First-principles data

Crystal & System & Functional & Remark & out-of-plane IR intensity per cell [km/mol] \\
\hline
amorphous SiO2 surface carrying 4.1 × 10¹⁴ OH/cm² & band of the bend of CH bonded to two C and Hf (the 2nd highest in wavenumber of 6 such; one mode per cell) at the reacting site after the step O-H* + (O)2Hf(C5H5)(NMe2)* → (O)3Hf(C5H5)* + HNMe2 (earlier: HfCp(NMe2)3 binds at O-H and loses NMe2 as HNMe2, then the grafted group loses NMe2 as HNMe2 to another O-H), 1.5 nm² supercell & rev-vdW-DF2 & not checked against measurements; one small patch, and a learned potential made the glass; the product may have lower forms & 0.1 \\
clean (0001) surface of ruthenium & band of the Ru-C stretch of CH2 bonded to C and three Ru (mixed with the skeletal bend at Ru bonded to C and 9 Ru; one mode per cell) at the reacting site before the step Et* + H* → C2H6 (earlier: C2H6 dissociates at a bond to H), 1.0 nm² supercell & rev-vdW-DF2 & not checked against measurements & 0.2 \\
hydroxylated (0001) surface of α-Al2O3 at a bridging OH coverage of 15.3 nm⁻² & band of the antisymmetric C-H stretch of CH3 bonded to Si (the lower in wavenumber of 2 such; 2 modes per cell) at the reacting site after the step O-H* + O-SiMe2(NMe2)* → (O)2SiMe2* + HNMe2 (earlier: SiMe2(NMe2)2 binds at O-H and loses NMe2 as HNMe2), 1.4 nm² supercell & r2SCAN+rVV10 & not checked against measurements; the product may have lower forms & 11 \\
clean Si(001)-(2×1) surface & band of the symmetric N-H stretch of NH2 bonded to Si (one mode per cell) at the reacting site after the step NH3(g) → NH2* + H* (at the two atoms of one dimer (bare Si and bare Si)), 2.4 nm² supercell & rev-vdW-DF2 & not checked against measurements; the product may have lower forms & 5.5 \\